{"formula": "SiFBrI + Br channel of gas-phase SiFBr₂I dissociation", "xc": "PBE0-D3(BJ)//ωB97X-D3(BJ)", "remark": "not checked against measurements", "D_0 [eV]": 3.78}
{"formula": "the gas-phase dissociation TeCl(NHMe) → Te(NHMe) + Cl", "xc": "CCSD(T)//ωB97X-D3(BJ)", "remark": "not checked against measurements", "D_0 [eV]": 2.76}
{"formula": "IrHF + H channel of gas-phase IrH₂F dissociation", "xc": "B2GP-PLYP-D3(BJ)//ωB97X-D3(BJ)", "remark": "not checked against measurements; a ground state's spin is unsure", "D_0 [eV]": 3.12}
{"formula": "ZnCl + F channel of gas-phase ZnFCl dissociation", "xc": "r²SCAN-D4//ωB97X-D3(BJ)", "remark": "not checked against measurements", "D_0 [eV]": 5.11}
{"formula": "PH(OH) + H channel of gas-phase PH₂(OH) dissociation", "xc": "r²SCAN-D4//ωB97X-D3(BJ)", "remark": "not checked against measurements", "D_0 [eV]": 3.10}
{"formula": "the gas-phase dissociation Cu(NH3) → Cu + NH3", "xc": "PBE0-D3(BJ)//ωB97X-D3(BJ)", "remark": "not checked against measurements", "D_0 [eV]": 0.52}
{"formula": "the gas-phase dissociation GaF2(NH2) → GaF(NH2) + F", "xc": "CCSD(T)//ωB97X-D3(BJ)", "remark": "not checked against measurements", "D_0 [eV]": 5.51}
{"formula": "SiH₂I + H channel of gas-phase SiH₃I dissociation", "xc": "PBE0-D3(BJ)//ωB97X-D3(BJ)", "remark": "not checked against measurements", "D_0 [eV]": 3.60}
{"formula": "gas-phase dissociation GaMe2(OMe) → GaMe2 + OCH3", "xc": "CCSD(T)//ωB97X-D3(BJ)", "remark": "not checked against measurements", "D_0 [eV]": 4.22}
{"formula": "gas-phase dissociation SnH(vinyl) → Sn(vinyl) + H", "xc": "B2GP-PLYP-D3(BJ)//ωB97X-D3(BJ)", "remark": "not checked against measurements", "D_0 [eV]": 2.53}
{"formula": "CoCl₂ + Cl channel of gas-phase CoCl₃ dissociation", "xc": "r²SCAN-D4//ωB97X-D3(BJ)", "remark": "not checked against measurements", "D_0 [eV]": 2.53}
{"formula": "CHCC + N channel of gas-phase HC₃N dissociation", "case": "parent molecule: cyanoacetylene", "xc": "B2GP-PLYP-D3(BJ)//ωB97X-D3(BJ)", "remark": "not checked against measurements", "D_0 [eV]": 8.47}
{"formula": "reaction OsCl(g) → Os(g) + Cl(g)", "xc": "PBE0-D3(BJ)//ωB97X-D3(BJ)", "remark": "not checked against measurements; includes a large, rough spin-orbit shift", "D_0 [eV]": 3.73}
{"formula": "HCN + H channel of gas-phase HCNH dissociation", "case": "parent molecule: iminomethyl radical", "xc": "ωB97M-V//ωB97X-D3(BJ)", "remark": "not checked against measurements", "D_0 [eV]": 0.79}
{"formula": "gas-phase dissociation ZrPhCl3 → ZrCl3 + Ph", "xc": "PBE0-D3(BJ)//ωB97X-D3(BJ)", "remark": "not checked against measurements", "D_0 [eV]": 3.36}
{"formula": "gas-phase dissociation AlMe2(CH2Ph) → AlMe(CH2Ph) + CH3", "xc": "B2GP-PLYP-D3(BJ)//ωB97X-D3(BJ)", "remark": "not checked against measurements", "D_0 [eV]": 3.46}
{"formula": "the gas-phase dissociation GeH2(NMe2) → GeH(NMe2) + H", "xc": "ωB97M-V//ωB97X-D3(BJ)", "remark": "not checked against measurements", "D_0 [eV]": 1.64}
{"formula": "gas-phase dissociation n-C3F7OCF=CF2 → n-C3F7 + CF2CFO", "case": "parent molecule: perfluoro(propyl vinyl ether)", "xc": "r²SCAN-D4//ωB97X-D3(BJ)", "remark": "not checked against measurements", "D_0 [eV]": 1.74}
{"formula": "the gas-phase dissociation YH2(NH2) → YH2 + NH2", "xc": "CCSD(T)//ωB97X-D3(BJ)", "remark": "not checked against measurements", "D_0 [eV]": 4.42}
{"formula": "the gas-phase dissociation WF2(OH) → WF2 + OH", "xc": "ωB97M-V//ωB97X-D3(BJ)", "remark": "not checked against measurements; a ground state's spin is unsure", "D_0 [eV]": 4.16}
{"formula": "gas-phase dissociation 1-C4H8 → CH3CH2CHCH + H", "case": "parent molecule: 1-butene", "xc": "PBE0-D3(BJ)//ωB97X-D3(BJ)", "remark": "not checked against measurements", "D_0 [eV]": 4.57}
{"formula": "reaction C₂F₅I(g) → CF₂I(g) + CF₃(g)", "case": "parent molecule: pentafluoroiodoethane", "xc": "PBE0-D3(BJ)//ωB97X-D3(BJ)", "remark": "not checked against measurements", "D_0 [eV]": 3.62}
{"formula": "Co(CO)₂ + H channel of gas-phase CoH(CO)₂ dissociation", "xc": "r²SCAN-D4//ωB97X-D3(BJ)", "remark": "not checked against measurements; the double hybrid and the other functionals disagree", "D_0 [eV]": 2.19}
{"formula": "the gas-phase dissociation SiMe2(SiH3) → SiMe2 + SiH3", "xc": "ωB97M-V//ωB97X-D3(BJ)", "remark": "not checked against measurements", "D_0 [eV]": 2.15}